We ran r²SCAN on RhPdZnGa in P4mm, no. 99 and found that its modulus of rigidity (G) is 56.7 GPa, its Young modulus is 154 GPa, its negative ratio of transverse to axial strain is 0.36, its ρ_calc is 10.4 g/cm³, its bulk modulus B is 183 GPa and its Ranganathan–Ostoja-Starzewski anisotropy index is 2.0.
When La3ScS6 in P21/m, no. 11 is calculated with r²SCAN+rVV10 shifted to the HSE06 gap, the calculated E_onset − E_g is 0.60 eV, the direct absorption onset at α = 10 μm⁻¹ is 3.40 eV, the direct optical absorption coefficient α at λ = 589 nm is 0.048 per μm and the ideal PCE at 0.5 μm absorber thickness (direct transitions only) is 10.4 %.
We ran r²SCAN+U on NiU3O10 in P-1 and found that its energy separation to the next valence band of the same spin is 0.00 eV.
We ran r²SCAN on Co2RuInN in P4/mmm and found that its DOS at E_F is 0.37 per eV per atom.
When Cr4Al13Si4 in F-43m, no. 216 is calculated with r²SCAN, the nearest-neighbour Cr–Si distance is 2.37 Å, the nearest-neighbour Al–Si distance is 2.39 Å and the nearest-neighbour Cr–Al distance is 2.45 Å.
When La2I3Cl3 in P-6, no. 174 is calculated with HSE, the calculated minimum vertical gap between the valence and conduction bands is 3.85 eV, the bandgap calculated with spin–orbit coupling (SOC) is 3.55 eV and the calculated minimum direct band gap with spin-orbit coupling is 3.55 eV.
When Fe4Au in I4/m is calculated with r²SCAN + SOC, the magnetocrystalline anisotropy energy per unit volume is -5.84 MJ/m³, the E_MAE is -0.60 meV per magnetic atom and the spin magnetisation is 2.05 T.
We ran r²SCAN on CaLaPtAu in F-43m, no. 216 and found that its Drude plasma energy ħΩ_p is 5.19 eV, its rms electron group velocity at E_F is 6.51 ×10⁵ m/s and its figure of merit ρ_0λ is 12.1 ×10⁻¹⁶ Ω m².
When Mn2Ta2O7 in C2/m, no. 12 is calculated with r²SCAN+U, the Mn-projected spin moment magnitude from a calculation with spin-orbit coupling is 4.18 Bohr magnetons.
When DyCoIn5 in P4/mmm is calculated with r²SCAN, the mean net atomic charge of Dy from Bader analysis is 1.35 e, the mean net atomic charge of Co from Bader analysis is -0.49 e and the mean net atomic charge of In from Bader analysis is -0.17 e.
When La2SiCl2 in R-3m, no. 166 is calculated with r²SCAN, the r2SCAN gap without SOC is 0.49 eV.
When Y2Pd4Ga5 in Fmmm, no. 69 is calculated with r²SCAN, the interband ε_2 at 3 eV is 11 and the interband ε_2 at 5 eV is 7.8.